DFT results

With HSE06@PBE, we obtain for monoclinic ZrGeSiO<sub>6</sub> (P2) (at 5 GPa) a theoretical band gap of 6.42 eV.
With PBE+D3, we obtain for hexagonal CaCdPb (P-62m) a mean atomic volume of 27.8 Å³ per atom.
With TPSS, we obtain for monoclinic ordered Sn<sub>0.5</sub>Ge<sub>0.5</sub> (P2/c) a mean atomic volume of 23.4 Å³ per atom.
With DFT-PBE, we obtain for ErAgOS (I-4m2) a lattice parameter a of 5.178 angstrom, a unit-cell parameter c of 10.75 angstrom, a density ρ of 7.446 g/cm^3 and an average distance from each atom to its closest neighbor of 2.478 angstrom.
Calculations on an ultrathin sheet of WV<sub>2</sub>S<sub>6</sub> (on the lattice of WMo2S6) with DFT (LDA) yield a net spin moment of 0.00 Bohr magnetons per atom.
Calculations on orthorhombic ordered Ba<sub>0.5</sub>Sr<sub>0.5</sub>TiO<sub>3</sub> (Amm2) (+2.4% biaxial strain in the (001) plane, other dimensions held) with DFT-PBEsol yield a ΔE vs. the undeformed cell of 16.35 meV atom⁻¹ and an average in-plane stress (tensile positive) of 8.326 GPa.
With DFT (r2SCAN), we obtain for orthorhombic Li<sub>2</sub>TiWO<sub>6</sub> (Pmm2) (remark: doubtful: it includes the strain energy of another functional's geometry) an E<sub>f</sub> of -2.55 eV per atom.
With BLYP, we obtain for TlGaP2 (R3m) (on the lattice of TlInP2) a theoretical band gap of 0.00 eV.
With DFT-PBE, we obtain for rhombohedral Pb<sub>7</sub>S<sub>4</sub>Se<sub>3</sub> (R-3m) a mean atomic volume of 28.3 Å³ per atom.
Calculations on orthorhombic AuCu<sub>2</sub>Sn (Pmmn) with DFT-PBEsol yield a mean density of states in a window of roughly ±0.2 eV centred on E<sub>F</sub> of 0.258 states/eV per atom.
Calculations on orthorhombic WMnCo<sub>2</sub>P<sub>2</sub> (Pmn2<sub>1</sub>) (+3% biaxial strain in the (100) plane) with MACE-MPA-0 (machine-learned potential) yield a ΔE vs. the undeformed cell of 15.01 meV atom⁻¹ and an average in-plane stress (tensile positive) of 6.516 GPa.
With PW91, we obtain for orthorhombic ordered Ta<sub>0.5</sub>Nb<sub>0.5</sub>Sb (Imm2) a mean atomic volume of 21.4 Å³ per atom.